crystal	system	theory	remark	transition level above valence band of amorphous Al2O3 (+4/+2) [eV]
O vacancy decorated with 2 H atoms near the amorphous Al$_{2}$O$_{3}$/amorphous SiO$_{2}$ interface	distance from interface 1 into the amorphous Al$_{2}$O$_{3}$: 1.2 Å	HISS	one site in one model; the passivant doesn't stay bonded at the defect; includes a wider rearrangement of the stack; an unsure charge correction; the same calculation in HSE06 missed its lab check	3.00